Computed values

CoGa2 (space group P4/mmm), (111) surface; DFT-r2SCAN; surface formation energy: 1.3 J m⁻²
Zr8CoNi5Pd3Pb8 (space group R3m), (02-21) surface; DFT-PBEsol; surface formation energy: 1.8 J m⁻²
monoclinic CuMn$_3$F$_8$ (space group C2/m, No. 12), (2 0 -1) facet; r2SCAN+U; surface formation energy: 0.4 J m⁻²
rock-salt SnTe (space group Fm-3m), (100) surface; r2SCAN+rVV10; surface formation energy: 0.3 J m⁻²
Nb5MoBiSb (space group Pmm2), (120) surface; DFT-r2SCAN; surface formation energy: 2.0 J m⁻²
rhombohedral Na$_5$PI$_2$ (space group R-3m, No. 166), (10-11) facet; DFT-r2SCAN; surface formation energy: 0.2 J m⁻²
tetragonal Zr$_3$Co$_2$Pd$_2$In$_2$Sb (space group I-4m2, No. 119), (1 0 0) facet; r2SCAN+rVV10; surface formation energy: 1.9 J m⁻²
hexagonal Fr$_2$Te (space group P6$_3$/mmc, No. 194), (11-22) facet; r2SCAN+rVV10 (remark: perhaps lowered by a distortion); surface formation energy: 0.3 J m⁻²
trigonal BaSn$_2$S$_2$ (space group P-3m1, No. 164), (10-11) facet; r2SCAN+rVV10; surface formation energy: 0.5 J m⁻²
hexagonal WN (space group P6$_3$mc, No. 186), (10-10) facet; DFT-r2SCAN; surface formation energy: 1.8 J m⁻²
K2NaSbCl6 (space group P21/c), (001) surface; DFT-r2SCAN; surface formation energy: 0.2 J m⁻²
Co4As11Te (space group Cm), (110) surface; DFT-r2SCAN; surface formation energy: 0.9 J m⁻²